Calculated properties

compound	space group	case	method	remark	result
orthorhombic YbMgB₂₄C₄	Imm2, orthorhombic	(011) surface	r2SCAN	may be polar	E_surf 3.05 J/m2
hexagonal IrPt₂	P6₃/mmc, hexagonal	-	r2SCAN	-	mean atomic volume 14.9 Å³/atom
hexagonal HfBeSn	P6̄m2, hexagonal	-	optB86b-vdW	-	total magnetic moment per atom 0.00 μ_B/atom
kagome Fe3Sn2	R-3m	-	r2SCAN	-	bulk modulus B 81 GPa